DFT results

crystal; space group; functional; result
Ti10Ge3As3; No. 189; r²SCAN+rVV10; "volumetric mass density 6.06 g/cm3; E_hull (compound itself excluded from the hull) 13 meV per atom; cohesive energy per atom 5.30 eV atom⁻¹; density of states at the Fermi energy 0.67 per eV per atom"
K2NiF4-type Sr2MoO4; -; GGA-PBEsol; "volumetric mass density 5.78 g/cm3; E_hull (compound itself excluded from the hull) 5 meV per atom; density of states at the Fermi energy 0.34 per eV per atom"
BaPd3Cu2; No. 191; r²SCAN; "volumetric mass density 8.91 g/cm3; E_hull (compound itself excluded from the hull) -3 meV per atom; cohesive energy per atom 4.07 eV atom⁻¹; density of states at the Fermi energy 0.31 per eV per atom"
K3SbSe4; No. 161; r²SCAN+rVV10; "volumetric mass density 3.67 g/cm3; E_hull (compound itself excluded from the hull) -30 meV per atom; cohesive energy per atom 3.07 eV atom⁻¹"